{"compound": "AuCuGa2O4", "space_group": "P-6m2", "method": "MACE-MPA-0 (machine-learned potential)", "arithmetic mean of the Voigt and Reuss shear moduli [GPa]": 45.70, "VRH Young's modulus [GPa]": 122.4, "elastic modulus C11 [GPa]": 182.4, "elastic modulus C12 [GPa]": 72.93, "elastic modulus C13 [GPa]": 85.43, "elastic modulus C33 [GPa]": 337.5}
{"compound": "CdO", "space_group": "P4/nmm", "system": "in the SnO lattice", "method": "DFT (PBEsol)", "N(E) within ~0.2 eV of E_F [states/eV per atom]": 0.609}
{"compound": "BC8 Ge", "method": "DFT (PBEsol)", "N(E) within ~0.2 eV of E_F [states/eV per atom]": 0.193, "arithmetic mean of the Voigt and Reuss shear moduli [GPa]": 38.81, "VRH Young's modulus [GPa]": 97.41, "E − E_lonsdaleite [meV atom⁻¹]": 95.03, "Poisson's ratio (Voigt–Reuss–Hill average)": 0.255, "Vickers hardness predicted by an empirical model [GPa]": 5.861, "measured": "Ge (Fd-3m): shear modulus 54.6 GPa, Young's modulus 128 GPa; Ge (diamond, Fd-3m): Poisson's ratio 0.27 (300 K), Vickers hardness 780 kgf/mm², or 7.65 GPa"}
{"compound": "La4FeRu3Si4", "space_group": "I-42m", "system": "in the La4Mn3FeSi4 lattice", "method": "DFT (PBEsol)", "remark": "doubtful", "N(E) within ~0.4 eV of E_F [states/eV per atom]": 0.739}
{"compound": "Ga3Al3P5As", "space_group": "P3m1", "system": "(0001) biaxial strain, ε = -0.5%", "method": "HSE06@PBE", "calculated electronic band gap [eV]": 1.94}
{"compound": "ordered GaSe0.5S0.5", "space_group": "P-3m1", "method": "PBE+D3(BJ)", "elastic modulus C33 [GPa]": 38.17, "elastic modulus C44 [GPa]": 9.52, "Poisson's ratio (Voigt–Reuss–Hill average)": 0.243}
{"compound": "rock-salt ScN", "system": "shear strain of +2.25% between the [001] and [110] directions", "method": "LAK", "calculated electronic band gap [eV]": 0.51, "measured": "unstrained ScN (Fm-3m): band gap 0.9 eV"}
{"compound": "BaPbSn2O6", "space_group": "Pmm2", "system": "under 4 GPa pressure", "method": "HSE06@PBE", "calculated electronic band gap [eV]": 2.62}